Calculated properties

| crystal | space group | system | theory | mean width of the phonons, as a share of their frequency, at 300 K by the Boltzmann equation in a learned potential, with one element's mass changed [%] | share of the lattice thermal conductivity that is tunnelling between modes at 300 K by the Boltzmann equation in a learned potential, with one element's mass changed [%] | share of the heat-carrying phonons' scattering that is by four-phonon collisions at 300 K by the Boltzmann equation in a learned potential, with one element's mass changed [%] | free path beyond which half of the heat is carried at 300 K by the Boltzmann equation in a learned potential, with one element's mass changed [nm] |
|---|---|---|---|---|---|---|---|
| Sr₃ScCrO₆ | R3̄c | temperature: 300, mass of: Cr, mass: 69.7 | Boltzmann equation in PET-OMat, on a structure that the potential relaxed and DFT didn't, with Cr's mass set to 69.7 | 1.84 | 10.28 | 7.1 | 15.2 |